DFT results

At the HSE06 ΔSCF on r2SCAN+rVV10 geometries level, a surface Hf atom (bonded to 6 O, and to O of the adsorbate; 1.8 Å below the adsorbate-free surface's top heavy atom) beside intact adsorbed H2O2 on hydroxylated monoclinic HfO2(-111), with 2.3 terminal OH and 2.3 bridging OH per nm² (coverage 0.76 per nm²) (remark: its lab check passed, but had no case like this; less sure for a transition metal in a compound) shows a ΔE_B(Hf 4f7/2) relative to the substrate line of 0.13 eV.